First-principles data

| crystal | space group | system | theory | electronic density of states near the Fermi level (within about 0.4 eV) [states/eV per atom] |
|---|---|---|---|---|
| Ti3CuAl2 | P2/m | neutral Al-on-Cu antisite, 24-atom cell | DFT (LDA) | 0.931 |
| Pd3Ge4 | R-3m | Cd incorporated on the Pd sublattice (next to 7 Ge and 1 Pd), site fraction 1/12 | hybrid DFT (HSE06) | 0.321 |
| Pt3Al | P4/mbm | Na substituting for Al, 1 in 8 | DFT-PBEsol | 0.613 |
| MgWPt2 | P4/mmm | - | hybrid DFT (HSE06) | 0.398 |